Computed values

Task: estimate the r²SCAN+U result for CaVP2O7 (P-1, triclinic) (at 300 K).
Answer: κL,a 2.4 W/mK, lattice thermal conductivity along [010] 3.5 W/mK and lattice thermal conductivity along the c axis 2.9 W/mK

Q: What does r²SCAN+rVV10 give for GaOCl (Pmmn, orthorhombic) (at 600 K)?
A: The lattice thermal conductivity is 4.4 W/mK, the isotopically pure κph is 4.4 W/mK, the κL at 100 nm grain size is 3.2 W/mK, the thermal diffusivity of the lattice is 1.8 mm²/s, the volumetric specific heat at constant volume is 2.47 MJ/(m³ K) and the heat-capacity-weighted anharmonic linewidth (% of frequency) is 7.9.